DFT results

We ran r²SCAN on an O atom (bonded to 1 In, 1 Ga and 2 Zn; 3.36 Å from the defect) at an O vacancy holding two H (charge 0; as two H on metals; the missing O was bonded to 1 In and 2 Zn; nearest metals Zn at 2.2 Å, In at 2.2 Å, Zn at 2.4 Å, In at 2.9 Å and Zn at 3.2 Å) in amorphous InGaZnO_x (In/Ga/Zn molar ratio 2/1/3) (remark: such values missed their lab check; a learned potential made the glass) and found that its ¹⁷O quadrupole coupling C_Q (eQV_zz/h) is 2.15 MHz and its EFG tensor asymmetry is 0.67.

When an O atom (bonded to 1 In, 1 Ga and 1 Zn; 3.88 Å from the defect) at an O vacancy (charge +2; the missing O was bonded to 2 In and 1 Ga; nearest metals In at 2.2 Å, Ga at 2.3 Å, Zn at 2.8 Å and In at 3.3 Å) in low-density non-crystalline InGaZnO4 (mass density 4.75 g/cm³) is calculated with LAK on r2SCAN geometries (remark: such values missed their lab check; a learned potential made the glass; includes a lasting rearrangement of the glass), the ¹⁷O quadrupole coupling C_Q (eQV_zz/h) is 3.96 MHz.